{"compound": "monoclinic ordered Ga0.5Al0.5N", "space_group": "Cm, no. 8", "system": "ordered, space group Cm, 56% unlike pairs", "method": "PBE+D2", "remark": "doubtful: it includes the strain energy of another functional's geometry", "formation energy [eV per atom]": -1.08}
{"compound": "rhombohedral GaAlO3 (gallium aluminum oxide)", "space_group": "R32, no. 155", "system": "uniaxially strained by +1.2% along [0001]", "method": "DFT (PBE)", "mean transverse strain [%]": -0.237}
{"compound": "hexagonal NbSeTe", "space_group": "P-6m2, no. 187", "method": "PBE+D3(BJ)", "formation energy [eV per atom]": -0.63}
{"compound": "cubic GaSn3 intermetallic", "space_group": "Fm-3m, no. 225", "method": "r2SCAN meta-GGA", "formation energy [eV per atom]": 0.26}